- amorphous Si76Ge17Zn7 oxide: DFT (r2SCAN) (remark: a learned potential made the glass) static relative permittivity εr 4.74